Computed values

AlNaO$_{4}$Si [C2]; DFT-r2SCAN; E$_{form}$: -2.98 eV atom⁻¹; vs expt.: AlNaO4Si (phase not stated): formation enthalpy -2092.8 kJ/mol, or -3.0986 eV/atom (298 K)
C$_{3}$HfN$_{3}$Zr$_{5}$ [Cm]; DFT-r2SCAN; near-Fermi-level density of states (DOS, window half-width ≈ 0.4 eV): 0.274 states/eV per atom
B$_{2}$In$_{2}$PSb$_{3}$ [R3m]; DFT-PBEsol; volume per atom: 22.3 Å3/atom
Co$_{7}$Cr [P4/mmm], +3% biaxial strain in the (001) plane; DFT-r2SCAN (remark: doubtful); volume per atom: 11.4 Å3/atom
Tl3Bi [P63/mmc]; DFT-PBEsol; volume per atom: 32.5 Å3/atom
AgAu$_{2}$CaIn$_{3}$Y$_{2}$ [Ima2]; BEEF-vdW; near-Fermi-level density of states (DOS, window half-width ≈ 0.4 eV): 0.483 states/eV per atom
Ba$_{2}$CaNbS$_{6}$ [C2/m]; DFT (LDA); theoretical energy gap: 0.00 eV
CuFSeSr [P4/nmm]; DFT-PBEsol; electron band mass: 0.24 m_0
Au$_{3}$Cu [Pmmn], +1.6% biaxial strain in the (001) plane, other dimensions held; DFT-HSE06 (remark: doubtful: the k-mesh, or the interpolation on it, may be too coarse); near-Fermi-level density of states (DOS, window half-width ≈ 0.2 eV): 0.263 states/eV per atom
AtI$_{3}$Si [Pmn2$_{1}$], at 4 GPa; HSE06+D3; theoretical energy gap: 2.27 eV
Au$_{2}$CdS$_{3}$SeSi [Cm]; PET-OMat-S (machine-learned potential) (remark: doubtful: it relaxed to a cell whose proportions differ from the given one's by over 8%); shear modulus (VRH average): 9.78 GPa; polycrystalline Young's modulus (Hill): 23.88 GPa; ν$_{H}$: 0.221; v$_{L}$ (polycrystal): 2.152 km s⁻¹; transverse sound velocity v$_{t}$ of the polycrystalline aggregate: 1.288 km s⁻¹; θ$_{D}$^el: 145.1 K
Cd$_{4}$Ge$_{3}$Sr [P4/mmm]; DFT-PBEsol; E$_{form}$: -0.17 eV atom⁻¹
MgAg2SiTe4 [I-42m, tetragonal], uniaxial [110] strain of -1%; DFT-HSE06; a: 6.255 angstrom; lattice parameter c: 12.78 angstrom; ρ$_{calc}$: 5.173 g/cc; average distance from each atom to its closest neighbor: 2.629 angstrom; shortest Ag–neighbor distance in the first coordination shell: 2.782 angstrom; maximum distance from Ag to its first-shell neighbors: 2.786 angstrom
Fe$_{2}$Si [P$\bar{3}$m1], -1% biaxial strain in the (0001) plane; DFT (LDA); volume per atom: 10.0 Å3/atom
HfSe3 [Cmcm], at 1 GPa; r2SCAN+D3(BJ) (remark: doubtful); b-axis lattice constant: 18.75 angstrom
GeSc$_{2}$Te$_{4}$ [I$\bar{4}$], on the lattice of GeIn2Te4; DFT-HSE06; electron band mass: 0.76 m_0